Calculated properties

monoclinic hafnium(IV) oxide, iridium substitutional on hafnium, net magnetization 0 μB (q = -1), 1 μB (q = -2) by r2SCAN meta-GGA (remark: a lower electronic state was found; one charge is never the lowest (negative U); one vibration describes it poorly; such values missed their lab check) -> dimensionless Huang–Rhys coupling constant S for the defect relaxing in charge state -1 from its charge -2 geometry 120, effective phonon energy ħΩ in charge state -1, along the -1/-2 configuration coordinate 25 meV, effective phonon energy ħΩ in charge state -2, along the -1/-2 configuration coordinate 16 meV